According to PET-OMat-S (machine-learned potential), In3Al2P5 (I-4m2) (-1% biaxial strain in the (001) plane) has an elastic strain energy of 1.535 meV atom⁻¹ and an average in-plane normal stress (+ tensile, − compressive) of -1.031 GPa.

At the DFT-PBEsol level, ordered W3Ge0.5Si0.5 (Pm-3) shows a volume per atom of 15 Å3/atom.

At the SOGGA11 level, Ta2BaP2 (I4/mmm) (on the lattice of BaV2P2) shows an electronic density of states near the Fermi level (within about 0.2 eV) of 0.387 states/eV per atom.

At the rVV10 level, ordered Zr0.5Ti0.5Te2 (C2/m) (+2.4% uniaxial strain along [100]) shows an a-axis length of 15.33 Å, a unit-cell edge length b of 3.911 Å, a c-axis length of 6.805 Å, a crystal density of 5.965 g/cm3, an average nearest-neighbor distance ⟨d_NN⟩ of 2.848 Å and a minimum first-shell distance around Zr of 2.913 Å.